Computed values

- fluorite ZrO2: r²SCAN shear modulus 116 GPa, Young's modulus 302 GPa; vs observed: Young's modulus 200 GPa (cubic, ceramic, 293 K); ZrO2 (monoclinic, P21/c): shear modulus 96 GPa (polycrystal, 298 K)